DFT results

Q: What does vdW-DF-cx give for Cu2LiSc2 (I4/mmm) (remark: doubtful: it includes the strain energy of another functional's geometry)?
A: The enthalpy of formation is -0.06 eV per atom.

Q: What does GGA-PBEsol give for Mo3CAs (Cmcm) (+1.5% (001) biaxial strain)?
A: The calculated electronic band gap is 0.00 eV.